Calculated properties

| Crystal | Symmetry | Case | Theory | Remark | Surface energy [J/m²] |
|---|---|---|---|---|---|
| Nb2S (001) | P4/nmm, no. 129 | - | r2SCAN+rVV10 | - | 0.35 |
| PdAlF6 (011) | P-1, no. 2 | - | DFT-r2SCAN | - | 0.58 |
| Sc2Ti6WN9 (110) | P1, no. 1 | - | DFT-r2SCAN | - | 1.44 |
| BaBe2As2 (110) | I4/mcm, no. 140 | - | r2SCAN+rVV10 | - | 0.73 |
| Ge(SO3)(SeO3) | P213 | (110) surface | r2SCAN+rVV10 | - | 0.99 |
| MgAl2SnN4 (001) | Pmn21, no. 31 | - | DFT-r2SCAN | may be polar | 2.24 |
| Mg5Zn14ScO(OH)20F19 | P1 | (001) surface | DFT-r2SCAN | - | 0.69 |
| ThRu2P2 (10-11) | P3221, no. 154 | - | DFT-r2SCAN | may be polar | 1.57 |
| TbBeP | P63/mmc | (0001) surface | DFT-r2SCAN | - | 1.52 |
| SrTa4O11 (11-20) | P6322, no. 182 | - | DFT-r2SCAN | - | 1.17 |
| Zn2Be3Te5 (010) | Cmc21, no. 36 | - | DFT-r2SCAN | - | 0.32 |
| CaCd2Si2I6F8 | P-3 | (10-11) surface | DFT-r2SCAN | - | 0.06 |
| HgZn2GaAsSe3 | Pmm2 | (010) surface | r2SCAN+rVV10 | - | 0.44 |
| molybdenum(VI) oxide (001) | P4/nmm, no. 129 | - | DFT-r2SCAN | - | 0.20 |
| Cu11Au7Si2 (001) | P1, no. 1 | - | DFT-r2SCAN | - | 1.20 |
| (CO2)2(SO3) | P21, no. 4 | (102) face | r2SCAN+rVV10 | - | 0.15 |
| TaZnGa2 (111) | P4/mmm, no. 123 | - | DFT-r2SCAN | - | 0.61 |
| Hf2W3Al | R-3m | (01-12) surface | DFT-r2SCAN | - | 2.65 |
| Al4Sb3As (310) | P-43m, no. 215 | - | r2SCAN+rVV10 | - | 0.91 |
| NaSnN (10-12) | P63mc, no. 186 | - | r2SCAN+rVV10 | may be polar | 1.08 |
| α-silver orthovanadate (10-1) | - | - | DFT-r2SCAN | - | 0.46 |
| SrLa2Ga2O7 (100) | Ama2, no. 40 | - | DFT-r2SCAN | may be polar | 2.59 |
| Ni3Pd13 (100) | Amm2, no. 38 | - | DFT-r2SCAN | - | 1.74 |
| Rb13K4CuC18O18N18 | C2 | (111) surface | DFT-r2SCAN | - | 0.25 |